At the DD-r2SCAN level, Mg replacing Al neighboring interstitial H (Mg_Al–H_i) in aluminum nitride (in its lowest form at each charge) (remark: the pair may not be bound; not checked against measurements) shows an algebraically smallest eigenvalue of Pij, the elastic dipole tensor, in the -2 charge state with EF at the valence-band edge (positive if the crystal expands) of 2.0 eV, a P2 (principal elastic dipole components ordered P1 ≤ P2 ≤ P3, positive = expansive), q = -2, EF = E_VBM of 19.0 eV and a highest principal component of the elastic dipole tensor, P_max (charge state -2, Fermi level at the valence band maximum, positive for expansion of the host) of 19.7 eV.

According to DD-r2SCAN, interstitial C (C_i) in alpha-quartz silicon dioxide (in its lowest form at each charge) (remark: not checked against measurements) has an algebraically smallest eigenvalue of Pij, the elastic dipole tensor, in the -2 charge state with EF at the valence-band edge (positive if the crystal expands) of -8.2 eV, a P2 (principal elastic dipole components ordered P1 ≤ P2 ≤ P3, positive = expansive), q = -2, EF = E_VBM of 4.4 eV and a highest principal component of the elastic dipole tensor, P_max (charge state -2, Fermi level at the valence band maximum, positive for expansion of the host) of 7.8 eV.

At the DFT-HSE06 level, a substitutional B dopant neighboring interstitial Cu (B_Si–Cu_i) in silicon (in its lowest form at each charge) shows an algebraically smallest eigenvalue of Pij, the elastic dipole tensor, in the 0 charge state (positive if the crystal expands) of -7.4 eV, a P2 (q = 0), elastic dipole tensor eigenvalue with P1 ≤ P2 ≤ P3 (positive for expansion) of -5.9 eV and a P1 in the 0 charge state (elastic dipole principal values ordered P1 ≥ P2 ≥ P3, positive for dilatation of the crystal) of -5.9 eV.

At the DD-r2SCAN level, Ca replacing Al (CaAl) in corundum (aluminium oxide) (in its lowest form at each charge) (remark: the supercell may bias an open shell's anisotropy; not checked against measurements) shows an algebraically smallest eigenvalue of Pij, the elastic dipole tensor, in the +1 charge state with EF at the valence-band edge (positive if the crystal expands) of 17.2 eV, a P2 (principal elastic dipole components ordered P1 ≤ P2 ≤ P3, positive = expansive), q = +1, EF = E_VBM of 23.2 eV and a highest principal component of the elastic dipole tensor, P_max (charge state +1, Fermi level at the valence band maximum, positive for expansion of the host) of 28.0 eV.